Calculated properties

Crystal & Symmetry & Functional & Enthalpy of formation [eV/atom] \\
\hline
ordered AlSb₀.₇₅P₀.₂₅ & P4̄3m & PET-OMAD-S (machine-learned potential) & -0.2 \\